Calculated properties

Formula	Space group	Functional	Result
In9SnTe6	I4/m, no. 87	r²SCAN+rVV10	electrons per atom (filled shells, In 5s) 1.6; band centre from the Fermi level (filled shells, In 5s) -4.12 eV; electrons per atom (filled shells, In 5p) 1.4; electrons per atom (filled shells, Sn 5s) 1.8; band centre from the Fermi level (filled shells, Sn 5s) -6.16 eV; electrons per atom (filled shells, Sn 5p) 1.9
Co2ScTi	P4/mmm, no. 123	r²SCAN	unscreened plasma energy of free electrons 4.82 eV; lowest plasmon 14.81 eV; sunlight absorbed by an opaque piece 48 %; daylight through a 10 nm film 19 %; width of hyperbolic range 0.00 eV; mean interband ε2 from 800 to 2500 nm 9.8
Ta2W	P-3m1, no. 164	r²SCAN	resistivity times mean free path along worst axis 7.07 ×10⁻¹⁶ Ω m²
Hf4RhIr2	R-3m	r²SCAN	states at the Fermi level 0.61 per eV per atom
Ba2InAsS5	Cmc21	r²SCAN+rVV10	mean Bader charge (Ba) 1.49 e; mean Bader charge (In) 1.31 e; mean Bader charge (As) 0.90 e; mean Bader charge (S) -1.04 e
IrSi3U	I4mm, no. 107	r²SCAN	states at the Fermi level per eV per atom of its element (U 6d) 0.25; states at the Fermi level per eV per atom of its element (U 5f) 0.81; states at the Fermi level per eV per atom of its element (Ir 5d) 0.20; states at the Fermi level per eV per atom of its element (Si 3p) 0.12
PdPt14Zn	Amm2	r²SCAN	theoretical band gap 0.0 eV
GeLaPdSi2	I4mm, no. 107	r²SCAN	states at the Fermi level 0.23 per eV per atom